Calculated properties

ordered Mg$_{0.75}$Hg$_{0.25}$Te(331) slab [P-43m, No. 215] by r2SCAN+rVV10 → surface energy γ 0.50 J m⁻²
Y2IrO6 [P21/c], (11-3) surface by r2SCAN meta-GGA → surface energy γ 1.01 J m⁻²